{"compound": "amorphous InGaZnO₄", "system": "In atom (neighbours O at 2.12, 2.12, 2.13, 2.14 and 2.22 Å; nearest metal Zn at 3.12 Å; 5.06 Å from the defect) at an O vacancy holding one H (charge 0; as H on metal; the missing O was bonded to 2 In, 1 Ga and 1 Zn; nearest metals In at 1.9 Å, In at 2.1 Å, Zn at 2.2 Å, Ga at 3.3 Å and Ga at 3.4 Å)", "method": "LAK on r2SCAN geometries", "remark": "not checked against measurements; a learned potential made the glass; it may ionize in a larger cell; the isotropic part lacks core polarization; this form is never the stable one in HSE06", "isotropic hyperfine parameter a for In-115 [MHz]": 93.0, "¹¹⁵In hyperfine interaction along the principal axis of weakest coupling [MHz]": 92.0, "¹¹⁵In hyperfine coupling tensor principal component (intermediate in magnitude) [MHz]": 92.0, "¹¹⁵In hyperfine coupling tensor principal component (largest in magnitude) [MHz]": 94.0}